RaMgF4 [Cmc21] was studied in DFT (r2SCAN), where its density-of-states mass of conduction electrons equals 0.43 m₀, its N$_{c}$ at 300 K equals 7.2e+18 cm^-3, its energy offset of the second conduction band from the first equals 1.75 eV, its hole effective mass equals 5.8 m₀, its density of states effective mass of holes equals 6.4 m₀ and its valence-band effective DOS at 300 K equals 4.1e+20 cm^-3.
Within DFT (r2SCAN), BLi$_{2}$S$_{4}$Sb [Pmn2$_{1}$] is found to have a density-of-states mass of conduction electrons of 0.54 m₀, a N$_{c}$ at 300 K of 1e+19 cm^-3, an energy offset of the second conduction band from the first of 0.44 eV, a hole effective mass of 0.35 m₀, a density of states effective mass of holes of 2.2 m₀ and a valence-band effective DOS at 300 K of 8.2e+19 cm^-3.
O$_{6}$PtPuZn [P$\bar{3}$1c] was studied in DFT (r2SCAN), where its density-of-states mass of conduction electrons equals 37 m₀, its N$_{c}$ at 300 K equals 5.7e+21 cm^-3, its energy offset of the next same-spin conduction band equals 0.00 eV, its hole effective mass equals 22 m₀, its density of states effective mass of holes equals 22 m₀ and its valence-band effective DOS at 300 K equals 2.6e+21 cm^-3.
K$_{3}$SiTe$_{3}$ [C2/m] was studied in r2SCAN+rVV10, where its density-of-states mass of conduction electrons equals 0.96 m₀, its N$_{c}$ at 300 K equals 2.4e+19 cm^-3, its energy offset of the second conduction band from the first equals 0.59 eV, its hole effective mass equals 1.1 m₀, its density of states effective mass of holes equals 1.1 m₀ and its valence-band effective DOS at 300 K equals 3e+19 cm^-3.
Ga$_{2}$HgS$_{3}$Te [P1] was studied in r2SCAN+rVV10, where its density-of-states mass of conduction electrons equals 0.20 m₀, its N$_{c}$ at 300 K equals 2.2e+18 cm^-3, its energy offset of the second conduction band from the first equals 1.53 eV, its hole effective mass equals 0.67 m₀, its density of states effective mass of holes equals 1.0 m₀ and its valence-band effective DOS at 300 K equals 2.6e+19 cm^-3.
Within r2SCAN+U, GdFeO4 [I41/amd] is found to have a density-of-states mass of conduction electrons of 3.5 m₀, a N$_{c}$ at 300 K of 1.7e+20 cm^-3, an energy offset of the next same-spin conduction band of 0.00 eV, an energy offset to the CBM of the other spin channel of 1.08 eV, a hole effective mass of 1.2 m₀ and a density of states effective mass of holes of 0.94 m₀.
Within r2SCAN+rVV10, potassium hexachloroniobate(V) [C2/c] is found to have a density-of-states mass of conduction electrons of 4.2 m₀, a N$_{c}$ at 300 K of 2.2e+20 cm^-3, an energy offset of the second conduction band from the first of 0.00 eV, a hole effective mass of 5.1 m₀, a density of states effective mass of holes of 13 m₀ and a valence-band effective DOS at 300 K of 1.2e+21 cm^-3.
Within DFT (r2SCAN), K$_{3}$Mg$_{2}$NpS$_{6}$ [C2/m] is found to have a density-of-states mass of conduction electrons of 8.2 m₀, a N$_{c}$ at 300 K of 5.9e+20 cm^-3, an energy offset of the next same-spin conduction band of 0.05 eV, a hole effective mass of 12 m₀, a density of states effective mass of holes of 8.1 m₀ and a valence-band effective DOS at 300 K of 5.8e+20 cm^-3.
Within r2SCAN+rVV10, C16H15FN2O4 [P-1] is found to have a density-of-states mass of conduction electrons of 14 m₀, a N$_{c}$ at 300 K of 1.3e+21 cm^-3, an energy offset of the second conduction band from the first of 0.06 eV, a hole effective mass of 35 m₀, a density of states effective mass of holes of 13 m₀ and a valence-band effective DOS at 300 K of 1.2e+21 cm^-3.
Within r2SCAN+rVV10, Bi$_{2}$Rb$_{2}$Se$_{6}$U [C2/m] is found to have a density-of-states mass of conduction electrons of 13 m₀, a N$_{c}$ at 300 K of 1.1e+21 cm^-3, an energy offset of the next same-spin conduction band of 0.00 eV, a hole effective mass of 18 m₀, a density of states effective mass of holes of 8.9 m₀ and a valence-band effective DOS at 300 K of 6.6e+20 cm^-3.
N$_{8}$Sm$_{3}$Tb$_{5}$ [R$\bar{3}$m] was studied in DFT (r2SCAN), where its density-of-states mass of conduction electrons equals 0.43 m₀, its N$_{c}$ at 300 K equals 7.1e+18 cm^-3, its energy offset of the second conduction band from the first equals 0.00 eV, its hole effective mass equals 0.46 m₀, its density of states effective mass of holes equals 1.1 m₀ and its valence-band effective DOS at 300 K equals 3e+19 cm^-3.
Bi$_{6}$SnTe$_{10}$ [R$\bar{3}$m] was studied in r2SCAN+rVV10, where its density-of-states mass of conduction electrons equals 0.25 m₀, its N$_{c}$ at 300 K equals 3.1e+18 cm^-3, its energy offset of the second conduction band from the first equals 0.07 eV, its hole effective mass equals 0.52 m₀, its density of states effective mass of holes equals 0.51 m₀ and its valence-band effective DOS at 300 K equals 9.1e+18 cm^-3.
C$_{2}$NdO$_{6}$Rb [C2/c] was studied in DFT (r2SCAN), where its density-of-states mass of conduction electrons equals 1.3 m₀, its N$_{c}$ at 300 K equals 3.9e+19 cm^-3, its energy offset of the second conduction band from the first equals 0.25 eV, its hole effective mass equals 5.5 m₀, its density of states effective mass of holes equals 7.7 m₀ and its valence-band effective DOS at 300 K equals 5.4e+20 cm^-3.
Within DFT (r2SCAN), BaSrV4N8 [P-31m] is found to have a density-of-states mass of conduction electrons of 14 m₀, a N$_{c}$ at 300 K of 1.3e+21 cm^-3, an energy offset of the second conduction band from the first of 0.16 eV, a hole effective mass of 2.1 m₀, a density of states effective mass of holes of 5.7 m₀ and a valence-band effective DOS at 300 K of 3.4e+20 cm^-3.
Within DFT (r2SCAN), CuO$_{8}$P$_{2}$SrZn [P$\bar{1}$] is found to have a density-of-states mass of conduction electrons of 18 m₀, a N$_{c}$ at 300 K of 1.9e+21 cm^-3, an energy offset of the next same-spin conduction band of 2.49 eV, a hole effective mass of 8.3 m₀, a density of states effective mass of holes of 11 m₀ and a valence-band effective DOS at 300 K of 8.6e+20 cm^-3.
CuLiSe$_{3}$Zr [P2$_{1}$/m] was studied in DFT (r2SCAN), where its density-of-states mass of conduction electrons equals 0.79 m₀, its N$_{c}$ at 300 K equals 1.8e+19 cm^-3, its energy offset of the second conduction band from the first equals 0.25 eV, its hole effective mass equals 0.87 m₀, its density of states effective mass of holes equals 2.1 m₀ and its valence-band effective DOS at 300 K equals 7.9e+19 cm^-3.
Ag$_{2}$PaRb$_{2}$Te$_{4}$ [C2/m] was studied in r2SCAN+rVV10, where its density-of-states mass of conduction electrons equals 7.8 m₀, its N$_{c}$ at 300 K equals 5.5e+20 cm^-3, its energy offset of the next same-spin conduction band equals 0.08 eV, its density of states effective mass of holes equals 20 m₀, its valence-band effective DOS at 300 K equals 2.3e+21 cm^-3 and its VB1–VB2 splitting in the spin channel of the VBM equals 0.30 eV.
Within r2SCAN+U, Fe$_{2}$O$_{4}$Sr [P2$_{1}$/m] is found to have a density-of-states mass of conduction electrons of 7.6 m₀, a N$_{c}$ at 300 K of 5.3e+20 cm^-3, an energy offset of the next same-spin conduction band of 0.06 eV, a hole effective mass of 2.0 m₀, a density of states effective mass of holes of 4.2 m₀ and a valence-band effective DOS at 300 K of 2.2e+20 cm^-3.
Within r2SCAN+rVV10, C$_{16}$H$_{28}$N$_{2}$O$_{4}$ [P$\bar{1}$] is found to have a density-of-states mass of conduction electrons of 15 m₀, a N$_{c}$ at 300 K of 1.4e+21 cm^-3, an energy offset of the second conduction band from the first of 0.60 eV, a hole effective mass of 42 m₀, a density of states effective mass of holes of 15 m₀ and a valence-band effective DOS at 300 K of 1.5e+21 cm^-3.
Within r2SCAN+rVV10, Cs3AlP2 [P21/c] is found to have a density-of-states mass of conduction electrons of 0.39 m₀, a N$_{c}$ at 300 K of 6.2e+18 cm^-3, an energy offset of the second conduction band from the first of 0.25 eV, a hole effective mass of 10 m₀, a density of states effective mass of holes of 7.1 m₀ and a valence-band effective DOS at 300 K of 4.7e+20 cm^-3.
AgFr$_{3}$K$_{2}$Sb$_{2}$ [R$\bar{3}$m] was studied in r2SCAN+rVV10, where its density-of-states mass of conduction electrons equals 0.17 m₀, its N$_{c}$ at 300 K equals 1.8e+18 cm^-3, its energy offset of the second conduction band from the first equals 0.90 eV, its hole effective mass equals 1.5 m₀, its density of states effective mass of holes equals 6.8 m₀ and its valence-band effective DOS at 300 K equals 4.5e+20 cm^-3.
AcVAsO6 [P312] was studied in r2SCAN+U, where its density-of-states mass of conduction electrons equals 12 m₀, its N$_{c}$ at 300 K equals 1e+21 cm^-3, its energy offset of the next same-spin conduction band equals 0.01 eV, its hole effective mass equals 6.1 m₀, its density of states effective mass of holes equals 6.0 m₀ and its valence-band effective DOS at 300 K equals 3.7e+20 cm^-3.
C26H38N6Ni [C2/m] was studied in r2SCAN+rVV10, where its density-of-states mass of conduction electrons equals 11 m₀, its N$_{c}$ at 300 K equals 9.2e+20 cm^-3, its energy offset of the second conduction band from the first equals 0.00 eV, its density of states effective mass of holes equals 22 m₀, its valence-band effective DOS at 300 K equals 2.5e+21 cm^-3 and its energy spacing of the two uppermost valence bands equals 0.35 eV.
Within r2SCAN+rVV10, Li$_{3}$Pm$_{2}$Te$_{6}$Y [C2/m] is found to have a density-of-states mass of conduction electrons of 1.0 m₀, a N$_{c}$ at 300 K of 2.7e+19 cm^-3, an energy offset of the second conduction band from the first of 0.38 eV, a hole effective mass of 0.54 m₀, a density of states effective mass of holes of 1.1 m₀ and a valence-band effective DOS at 300 K of 2.9e+19 cm^-3.
SrV4O10 [P-1] was studied in r2SCAN+U, where its density-of-states mass of conduction electrons equals 9.8 m₀, its N$_{c}$ at 300 K equals 7.7e+20 cm^-3, its energy offset of the next same-spin conduction band equals 0.01 eV, its energy offset to the CBM of the other spin channel equals 0.18 eV, its hole effective mass equals 5.3 m₀ and its density of states effective mass of holes equals 6.5 m₀.
Within r2SCAN+rVV10, Br$_{2}$Cl$_{4}$NbTl$_{2}$ [C2/m] is found to have a density-of-states mass of conduction electrons of 3.7 m₀, a N$_{c}$ at 300 K of 1.8e+20 cm^-3, an energy offset of the next same-spin conduction band of 0.00 eV, a hole effective mass of 4.0 m₀, a density of states effective mass of holes of 4.3 m₀ and a valence-band effective DOS at 300 K of 2.2e+20 cm^-3.
Br$_{6}$CsIn$_{2}$Ti [Cm] was studied in r2SCAN+U+rVV10, where its density-of-states mass of conduction electrons equals 13 m₀, its N$_{c}$ at 300 K equals 1.1e+21 cm^-3, its energy offset of the next same-spin conduction band equals 0.04 eV, its hole effective mass equals 0.38 m₀, its density of states effective mass of holes equals 0.58 m₀ and its valence-band effective DOS at 300 K equals 1.1e+19 cm^-3.
Within DFT (r2SCAN), Ba6SnNb4O18 [R-3m] is found to have a density-of-states mass of conduction electrons of 5.5 m₀, a N$_{c}$ at 300 K of 3.2e+20 cm^-3, an energy offset of the second conduction band from the first of 0.00 eV, a hole effective mass of 4.8 m₀, a density of states effective mass of holes of 8.0 m₀ and a valence-band effective DOS at 300 K of 5.6e+20 cm^-3.
BaTiO3 [Amm2] was studied in DFT (r2SCAN), where its density-of-states mass of conduction electrons equals 1.0 m₀, its N$_{c}$ at 300 K equals 2.6e+19 cm^-3, its energy offset of the second conduction band from the first equals 0.12 eV, its hole effective mass equals 1.8 m₀, its density of states effective mass of holes equals 4.3 m₀ and its valence-band effective DOS at 300 K equals 2.2e+20 cm^-3.
Within r2SCAN+rVV10, KAg2NpBr8 [P-1] is found to have a density-of-states mass of conduction electrons of 3.7 m₀, a N$_{c}$ at 300 K of 1.8e+20 cm^-3, an energy offset of the next same-spin conduction band of 1.01 eV, a hole effective mass of 1.0 m₀, a density of states effective mass of holes of 2.6 m₀ and a valence-band effective DOS at 300 K of 1.1e+20 cm^-3.
Cr$_{4}$Se$_{8}$Si [F$\bar{4}$3m] was studied in DFT (r2SCAN), where its density-of-states mass of conduction electrons equals 0.25 m₀, its N$_{c}$ at 300 K equals 3.1e+18 cm^-3, its energy offset of the next same-spin conduction band equals 0.68 eV, its hole effective mass equals 4.8 m₀, its density of states effective mass of holes equals 7.8 m₀ and its valence-band effective DOS at 300 K equals 5.5e+20 cm^-3.
Within DFT (r2SCAN), strontium silicofluoride [R$\bar{3}$] is found to have a density-of-states mass of conduction electrons of 0.55 m₀, a N$_{c}$ at 300 K of 1e+19 cm^-3, an energy offset of the second conduction band from the first of 1.97 eV, a hole effective mass of 14 m₀, a density of states effective mass of holes of 25 m₀ and a valence-band effective DOS at 300 K of 3.1e+21 cm^-3.